Computed values

Task: estimate the HSE result for a Be atom occupying a Ga lattice site complexed with a Be atom occupying a Ga lattice site in gallium mononitride (charge -1, spin 1/2, about Cs symmetry, nucleus: Ga with 4 N at 1.95 Å, 5.13 Å from the atom with the most spin).
Answer: ⁶⁹Ga quadrupole coupling constant -4.18 MHz, η 0.15, atomic spin population (Voronoi partitioning) 0.002 electrons, atomic p spin population ρ$_{p}$ (PAW sphere) 0.002 electrons and d-orbital spin population in the atom's PAW sphere 0.001 electrons